Calculated properties

formula; system; functional; Hirshfeld charge on the Mo in the first product [e]; C-H distance (new bond in the second product) [Å]; C-H Mayer bond order (new bond in the second product); Hirshfeld charge on the C in the second product [e]
gas-phase abstraction Mo(PhEt)2 + CH3 → Mo(cyclo[C(CHCH3)CHCHCHCHCH])(PhEt) + CH4; PhEt: ethylbenzene; ωB97X-D3(BJ); 0.27; 1.10; 1.00; -0.17